PBEsol predicts that LiTlZrF6 [P312] (+1.5% biaxial strain in the (0001) plane) (remark: without LO-TO splitting) has a highest optical phonon frequency at Γ of 563 cm-1. PBEsol gives ordered SnS$_{0.25}$Te$_{0.75}$ [#166] (ε_[11$\bar{2}$0] = -1%, uniaxial) (remark: doubtful: differences from other cells or methods may come from unequal k-meshes, smearings or other settings; without LO-TO splitting) a highest optical phonon frequency at Γ of 184 cm-1. r2SCAN+D3(BJ) predicts that TiSSe [#166] (remark: without LO-TO splitting) has a highest optical phonon frequency at Γ of 377 cm-1. PBEsol predicts that PtRu3 [Pm-3m] (remark: without LO-TO splitting) has a highest optical phonon frequency at Γ of 194 cm-1. PBEsol predicts that Ti$_{3}$Zn$_{2}$Si (titanium zinc silicide) [#123] (remark: without LO-TO splitting) has a highest optical phonon frequency at Γ of 370 cm-1. HSEsol predicts that Nb2FeMn [Fm-3m] (remark: doubtful; without LO-TO splitting) has a highest optical phonon frequency at Γ of 225 cm-1. PBEsol predicts that GaCsC$_{2}$S$_{6}$ [#148] (remark: without LO-TO splitting) has a highest optical phonon frequency at Γ of 901 cm-1. PET-MAD-S 1.6 (machine-learned potential) gives InGa$_{4}$AlAs$_{6}$ (indium gallium aluminum arsenide) [#156] (remark: without LO-TO splitting) a highest optical phonon frequency at Γ of 373 cm-1.